Simulation summary

r2SCAN+rVV10 run on PdV₂S₂Se₄ in No. 12, 2D sheet, 2 monolayers finished: average distance from each atom to its closest neighbor = 2.404 angstrom, thickness excluding van der Waals radii = 9.345 angstrom, average layer-to-layer distance = 5.969 angstrom
r²SCAN run on La₂ScAg(110) slab in No. 99, 15.1 Å thin film finished: average distance from each atom to its closest neighbor = 3.057 angstrom, film thickness (nucleus to nucleus) = 12.82 angstrom, closest atom–atom distance = 2.769 angstrom